Crystal, Space group, System, Functional, Result
tetragonal Au1 Bi1 O6 Zr2, P4/mmm, under 6 GPa, DFT-PBEsol, average volume per atom 13.1 A^3/atom
CrTiN2, P4/mmm, +1.2% uniaxial strain along [001], DFT-PBEsol, net magnetization 0.60 μB per atom
orthorhombic Al1 Ca1 Li1 P2, Pmmm, -2.25% biaxial strain parallel to (001), DFT (LDA), average DOS within approximately ±0.2 eV of the Fermi level 0.488 states/eV per atom; average in-plane stress (tensile positive) -0.553 GPa
W4SSe7, Pm, +1.2% shear strain between [010] and [001], PBE+D3(BJ), m_h* (harmonic average over directions) 0.809 m₀; strain energy per atom 0.200 meV/atom; τ_shear 0.278 GPa